MgGeF6 (Fm-3m)
functional: DFT-r2SCAN
remark: doubtful
hole conductivity effective mass (directional harmonic mean): 2.778 m₀

ScAlCl6 (C2)
functional: TASK
hole conductivity effective mass (directional harmonic mean): 1.874 m₀

monoclinic KICl (Cm)
functional: DFT-HSE06
remark: doubtful
hole conductivity effective mass (directional harmonic mean): 1.348 m₀

tetragonal ordered In0.2Ga0.8P (I-4m2)
functional: DFT-r2SCAN
hole conductivity effective mass (directional harmonic mean): 0.236 m₀

orthorhombic Sn2HfSiO8 (Cmm2)
functional: DFT-r2SCAN
hole conductivity effective mass (directional harmonic mean): 1.685 m₀
VRH shear modulus G: 120.9 GPa
Young's modulus (Voigt–Reuss–Hill average): 309.8 GPa
Poisson's ratio νH in the Hill approximation: 0.281
longitudinal sound velocity vl (polycrystalline): 7.441 km s⁻¹

cubic ordered Hg0.25Mg0.75Se (P-43m)
functional: mBJ
hole conductivity effective mass (directional harmonic mean): 0.561 m₀

trigonal Ca2SrSb2 (P-3m1)
functional: DFT-PBEsol
hole conductivity effective mass (directional harmonic mean): 0.410 m₀
VRH shear modulus G: 17.14 GPa
Young's modulus (Voigt–Reuss–Hill average): 43.74 GPa
C11: 59.87 GPa
C12: 27.14 GPa

Cd3Mg2SeTe4 (I-4m2)
functional: r2SCAN+rVV10
hole conductivity effective mass (directional harmonic mean): 0.334 m₀

tetragonal CuKH2 (I-42d)
functional: mBJ
hole conductivity effective mass (directional harmonic mean): 0.999 m₀

rhombohedral ScCsTe2 (R-3m)
functional: DFT-r2SCAN
hole conductivity effective mass (directional harmonic mean): 0.326 m₀

trigonal YLa3S6 (P3m1)
functional: DFT-PBEsol
hole conductivity effective mass (directional harmonic mean): 0.459 m₀
VRH shear modulus G: 20.26 GPa
Young's modulus (Voigt–Reuss–Hill average): 54.97 GPa
C11: 103.0 GPa
C12: 68.10 GPa

trigonal ordered AlP0.75As0.25 (P3m1)
functional: rev-vdW-DF2
hole conductivity effective mass (directional harmonic mean): 0.362 m₀

rhombohedral In2Mg2O5 (R3m)
functional: DFT-r2SCAN
remark: doubtful
hole conductivity effective mass (directional harmonic mean): 3.354 m₀

Ba3SiS5 (I4/mcm)
functional: mBEEF
hole conductivity effective mass (directional harmonic mean): 0.763 m₀

Zn2SbBr (I-42d)
functional: optPBE-vdW
remark: doubtful
hole conductivity effective mass (directional harmonic mean): 3.194 m₀

monoclinic Hf2GePtS8 (C2/m)
functional: GLLB-SC
hole conductivity effective mass (directional harmonic mean): 0.738 m₀

In3Al3As5Sb (Cm)
functional: DFT-HSE06
hole conductivity effective mass (directional harmonic mean): 0.169 m₀

monoclinic Ca6Te2S3Se (C2)
functional: DFT-r2SCAN
hole conductivity effective mass (directional harmonic mean): 0.473 m₀

trigonal Mg5CaSb4 (P-3m1)
functional: DFT-r2SCAN
hole conductivity effective mass (directional harmonic mean): 0.237 m₀
VRH shear modulus G: 21.79 GPa
Young's modulus (Voigt–Reuss–Hill average): 56.26 GPa
C11: 81.87 GPa
C12: 37.12 GPa

orthorhombic AlGa2In3P6 (Pmm2)
functional: DFT-PBEsol
hole conductivity effective mass (directional harmonic mean): 0.198 m₀
VRH shear modulus G: 39.48 GPa
Young's modulus (Voigt–Reuss–Hill average): 100.8 GPa
Poisson's ratio νH in the Hill approximation: 0.277
Vickers hardness predicted by an empirical model: 5.961 GPa

hexagonal BeKP (P-6m2)
functional: HLE17
remark: doubtful
hole conductivity effective mass (directional harmonic mean): 0.522 m₀

tetragonal NaLaOS (P4/nmm)
functional: DFT-HSE06
remark: doubtful
hole conductivity effective mass (directional harmonic mean): 0.807 m₀

rhombohedral ordered PbS0.2Se0.6Te0.2 (R3m)
functional: TM
remark: doubtful
hole conductivity effective mass (directional harmonic mean): 0.147 m₀

triclinic ordered KInSi1.5Ge0.5O6 (P1)
functional: r2SCAN+D3(BJ)
remark: doubtful
hole conductivity effective mass (directional harmonic mean): 3.311 m₀

tetragonal SnRaNa2Se4 (I-42m)
functional: DFT-PBEsol
remark: doubtful
hole conductivity effective mass (directional harmonic mean): 1.030 m₀

PdS6F2 (C2/m)
functional: rVV10
hole conductivity effective mass (directional harmonic mean): 1.357 m₀
VRH shear modulus G: 9.07 GPa
Young's modulus (Voigt–Reuss–Hill average): 24.34 GPa
Poisson's ratio νH in the Hill approximation: 0.342

orthorhombic ZnSrBaAs2 (Cmc21)
functional: DFT-r2SCAN
hole conductivity effective mass (directional harmonic mean): 0.295 m₀

monoclinic Pt2Na2P2S7O (Cm)
functional: DFT-PBEsol
hole conductivity effective mass (directional harmonic mean): 1.650 m₀
highest zone-center phonon frequency of the computed cell: 948.8 cm-1

NaBaSrO6I (F-43m)
functional: mBJ
remark: doubtful
hole conductivity effective mass (directional harmonic mean): 2.422 m₀

trigonal AlPSiS (P3m1)
functional: r2SCAN+D3(BJ)
hole conductivity effective mass (directional harmonic mean): 0.554 m₀

monoclinic Hf3TeSe2H3I3 (Cm)
functional: DFT-r2SCAN
hole conductivity effective mass (directional harmonic mean): 0.696 m₀

rhombohedral ordered Zn0.5Cd0.5SnO3 (R3)
functional: DFT-r2SCAN
hole conductivity effective mass (directional harmonic mean): 2.117 m₀
highest zone-center phonon frequency of the computed cell: 707.1 cm-1
energy relative to the composition-weighted average of ZnSnO3 and CdSnO3 in their R3c forms: 15.35 meV/atom